ZrNbN2 (space group P4/mmm), -1% uniaxial strain along [001]
functional: rev-vdW-DF2
mean atomic volume: 11.3 A^3/atom

GeSiCSn (space group R3m, #160)
functional: rev-vdW-DF2
mean atomic volume: 17.7 A^3/atom

strontium hafnium tin oxide (Sr$_{2}$HfSnO$_{6}$) (space group P4/mmm, #123), at p = 4 GPa
functional: PET-MAD-S 1.6 (machine-learned potential)
mean atomic volume: 13.4 A^3/atom

W$_{4}$Se$_{7}$Te (space group Pm, #6), -0.8% biaxial strain parallel to (001)
functional: r2SCAN+D3(BJ)
strain-induced change in total energy: 2.022 meV per atom
mean in-plane stress σ$_{∥}$ (positive = tensile): -1.874 GPa

lithium niobate-type zinc metagermanate, -2% biaxial strain parallel to (10$\bar{1}$0)
functional: LDA
mean atomic volume: 9.0 A^3/atom

Pt$_{3}$NiAl$_{4}$ intermetallic (space group R3, #146), +0.5% biaxial strain parallel to (0001)
functional: GGA-PBEsol
cell parameter a: 6.840 Å
lattice constant c: 8.276 Å
mass per unit volume: 11.17 g/cm^3
avg. NN distance r$_{NN}$: 2.510 Å
minimum distance from Ni to its nearest neighbors: 2.488 Å
maximum first-shell bond length around nickel: 2.595 Å

W$_{2}$S$_{3}$Se (space group P3m1, #156), [11$\bar{2}$0] axis strained uniaxially by +3%
functional: GGA-PBE
remark: doubtful: it includes the strain energy of another functional's geometry
strain-induced change in total energy: 2.259 meV per atom

tantalum copper sulfide (TaCuS$_{2}$) (space group P6$_{3}$mc, #186), -1.5% biaxial strain parallel to (0001)
functional: PET-OMAD-S (machine-learned potential)
strain-induced change in total energy: 4.287 meV per atom
mean in-plane stress σ$_{∥}$ (positive = tensile): -2.856 GPa